First-principles data

At the binary-encounter-Bethe (BEB) theory on G0W0 levels//ωB97X-D3(BJ) level, gaseous PH2(OH) (name: hydroxyphosphine) (remark: not checked against measurements) shows a total ionization cross section at an incident electron energy of 12 eV of 0.306 Å², a total ionization cross section at an incident electron energy of 15 eV of 0.964 Å², a total ionization cross section at an incident electron energy of 20 eV of 2.35 Å², a total ionization cross section at an incident electron energy of 30 eV of 4.36 Å², a total ionization cross section at an incident electron energy of 50 eV of 5.96 Å² and a total ionization cross section at an incident electron energy of 70 eV of 6.29 Å². According to binary-encounter-Bethe (BEB) theory on G0W0 levels//ωB97X-D3(BJ), gaseous HfOBr2 (name: dibromooxohafnium) (remark: not checked against measurements) has a total ionization cross section at an incident electron energy of 12 eV of 0.372 Å², a total ionization cross section at an incident electron energy of 15 eV of 2.79 Å², a total ionization cross section at an incident electron energy of 20 eV of 6.33 Å², a total ionization cross section at an incident electron energy of 30 eV of 10.6 Å², a total ionization cross section at an incident electron energy of 50 eV of 13.6 Å² and a total ionization cross section at an incident electron energy of 70 eV of 14.1 Å². At the binary-encounter-Bethe (BEB) theory on G0W0 levels//ωB97X-D3(BJ) level, gaseous ZrCl3(NHMe) (name: trichloro(methylamido)zirconium) (remark: not checked against measurements) shows a total ionization cross section at an incident electron energy of 12 eV of 0.292 Å², a total ionization cross section at an incident electron energy of 15 eV of 2.91 Å², a total ionization cross section at an incident electron energy of 20 eV of 7.75 Å², a total ionization cross section at an incident electron energy of 30 eV of 14.1 Å², a total ionization cross section at an incident electron energy of 50 eV of 19.1 Å² and a total ionization cross section at an incident electron energy of 70 eV of 20.0 Å². According to binary-encounter-Bethe (BEB) theory on Hartree-Fock orbitals with an ωB97M-V threshold, gaseous GaH2(OEt) (name: ethoxodihydridogallium) (remark: not checked against measurements) has a total ionization cross section at an incident electron energy of 12 eV of 0.225 Å² and a total ionization cross section at an incident electron energy of 15 eV of 1.12 Å². At the binary-encounter-Bethe (BEB) theory on Hartree-Fock orbitals with an ωB97M-V threshold level, gaseous VOCl (name: chlorooxovanadium) (remark: not checked against measurements) shows a total ionization cross section at an incident electron energy of 12 eV of 0.205 Å² and a total ionization cross section at an incident electron energy of 15 eV of 1.20 Å². According to binary-encounter-Bethe (BEB) theory on G0W0 levels//ωB97X-D3(BJ), gaseous CF3CH2I (name: 1,1,1-trifluoro-2-iodoethane) (remark: not checked against measurements) has a total ionization cross section at an incident electron energy of 12 eV of 0.659 Å², a total ionization cross section at an incident electron energy of 15 eV of 1.81 Å², a total ionization cross section at an incident electron energy of 20 eV of 4.04 Å², a total ionization cross section at an incident electron energy of 30 eV of 7.75 Å², a total ionization cross section at an incident electron energy of 50 eV of 11.1 Å² and a total ionization cross section at an incident electron energy of 70 eV of 12.0 Å². At the binary-encounter-Bethe (BEB) theory on G0W0 levels//ωB97X-D3(BJ) level, gaseous FeO2 (name: iron dioxide) (remark: not checked against measurements; a ground state's spin is unsure) shows a total ionization cross section at an incident electron energy of 12 eV of 0.104 Å², a total ionization cross section at an incident electron energy of 15 eV of 0.794 Å², a total ionization cross section at an incident electron energy of 20 eV of 2.13 Å², a total ionization cross section at an incident electron energy of 30 eV of 4.00 Å², a total ionization cross section at an incident electron energy of 50 eV of 5.87 Å² and a total ionization cross section at an incident electron energy of 70 eV of 6.56 Å². According to binary-encounter-Bethe (BEB) theory on Hartree-Fock orbitals with an ωB97M-V threshold, gaseous ZnCl2(NHMe2) (name: dichloro(dimethylamine)zinc) (remark: not checked against measurements) has a total ionization cross section at an incident electron energy of 12 eV of 0.498 Å². At the binary-encounter-Bethe (BEB) theory on G0W0 levels//ωB97X-D3(BJ) level, gaseous RuO2(OH) (name: hydroxodioxoruthenium) (remark: not checked against measurements) shows a total ionization cross section at an incident electron energy of 12 eV of 0.193 Å², a total ionization cross section at an incident electron energy of 15 eV of 1.00 Å², a total ionization cross section at an incident electron energy of 20 eV of 2.98 Å², a total ionization cross section at an incident electron energy of 30 eV of 5.93 Å², a total ionization cross section at an incident electron energy of 50 eV of 8.75 Å² and a total ionization cross section at an incident electron energy of 70 eV of 9.70 Å². According to binary-encounter-Bethe (BEB) theory on G0W0 levels//ωB97X-D3(BJ), gaseous FeO(OH)2 (name: dihydroxooxoiron) (remark: not checked against measurements) has a total ionization cross section at an incident electron energy of 12 eV of 0.0738 Å², a total ionization cross section at an incident electron energy of 15 eV of 0.862 Å², a total ionization cross section at an incident electron energy of 20 eV of 2.57 Å², a total ionization cross section at an incident electron energy of 30 eV of 5.15 Å², a total ionization cross section at an incident electron energy of 50 eV of 7.78 Å² and a total ionization cross section at an incident electron energy of 70 eV of 8.76 Å². At the binary-encounter-Bethe (BEB) theory on G0W0 levels//ωB97X-D3(BJ) level, gaseous SbCl3(thf) (name: trichloro(tetrahydrofuran)antimony) (remark: not checked against measurements) shows a total ionization cross section at an incident electron energy of 12 eV of 0.683 Å², a total ionization cross section at an incident electron energy of 15 eV of 4.06 Å², a total ionization cross section at an incident electron energy of 20 eV of 10.4 Å², a total ionization cross section at an incident electron energy of 30 eV of 19.2 Å², a total ionization cross section at an incident electron energy of 50 eV of 26.2 Å² and a total ionization cross section at an incident electron energy of 70 eV of 27.4 Å². At the binary-encounter-Bethe (BEB) theory on G0W0 levels//ωB97X-D3(BJ) level, gaseous Si2H5Cl (name: chlorodisilane) (remark: not checked against measurements) shows a total ionization cross section at an incident electron energy of 12 eV of 0.237 Å², a total ionization cross section at an incident electron energy of 15 eV of 1.86 Å², a total ionization cross section at an incident electron energy of 20 eV of 5.08 Å², a total ionization cross section at an incident electron energy of 30 eV of 9.29 Å², a total ionization cross section at an incident electron energy of 50 eV of 12.0 Å² and a total ionization cross section at an incident electron energy of 70 eV of 12.1 Å².